Simulation summary

DD-PBE0 on HSE06 geometries run on alpha-GaN, complex formed by the Ga vacancy and interstitial F, charge -1, spin 1/2, about C1 symmetry, nucleus: Ga with 4 N at 1.94 to 1.95 Å, 4.69 Å from the atom with the most spin (remark: rough, as it's sensitive to the k-mesh; the isotropic part lacks core polarization) finished: isotropic hyperfine parameter a(⁶⁹Ga) = 10.3 MHz, ⁶⁹Ga anisotropic hyperfine parameter b (A∥ = a + 2b) = 2.15 MHz